First-principles data

Within r2SCAN meta-GGA, Zn2InGaO5 in P6_3/mmc is found to have a u_rms of Zn along c at 298 K of 0.079 Å, a square root of the mean-square displacement (MSD) of Zn along an axis normal to c at 298 K of 0.082 Å, a u_rms of In along c at 298 K of 0.084 Å, a square root of the mean-square displacement (MSD) of In along an axis normal to c at 298 K of 0.062 Å, a u_rms of Ga along c at 298 K of 0.073 Å and a square root of the mean-square displacement (MSD) of Ga along an axis normal to c at 298 K of 0.065 Å.
Within r2SCAN+U, CrNbO4 in I4_1md (at 300 kelvin) is found to have a frequency ω at which the normalized cumulative κL of 100 nm grains reaches 50% of 136 cm⁻¹ and a frequency ω at which the normalized cumulative κL of 100 nm grains reaches 90% of 294 cm⁻¹.
Cu2CdGeTe3S in Cm was studied in r2SCAN+rVV10 (remark: may be too low, without LO-TO splitting), where its highest phonon frequency ω_max equals 326 cm⁻¹.
Within r2SCAN meta-GGA, stannite-type Cu2HgSnS4 is found to have an axial thermal expansivity (1/a)(da/dT) at room temperature of 11.3 ppm/K, a b-axis CTE at room temperature of 11.3 ppm/K and an axial thermal expansivity αc at room temperature of 6.8 ppm/K.